Calculations on VCr2Ga in No. 40 with r²SCAN yield a highest phonon frequency of 278 cm-1, a mean phonon frequency of 198 cm-1, a Debye temperature of the mean phonon frequency of 379 K, a widest phonon gap of 0 cm-1, a zero point energy of 36.7 meV/atom and an isochoric specific heat at 298 K of 0.410 J/(g K). With r²SCAN, we obtain for SrPt(BO3)2 in No. 148 a highest phonon frequency of 1353 cm-1, a highest longitudinal phonon frequency at gamma of 1351 cm-1, a mean phonon frequency of 527 cm-1, a Debye temperature of the mean phonon frequency of 1011 K, a widest phonon gap of 243 cm-1 and a zero point energy of 98.1 meV/atom. With r2SCAN+rVV10, we obtain for Ge4As2Te7 in R-3m (remark: has imaginary modes; may be too low, without LO-TO splitting) a highest phonon frequency of 190 cm-1. With r²SCAN, we obtain for Ba3ZnB5O10(PO4) in No. 31 a highest phonon frequency of 1462 cm-1, a highest longitudinal phonon frequency at gamma of 1462 cm-1, a mean phonon frequency of 540 cm-1, a Debye temperature of the mean phonon frequency of 1035 K, a widest phonon gap of 82 cm-1 and a zero point energy of 100.4 meV/atom.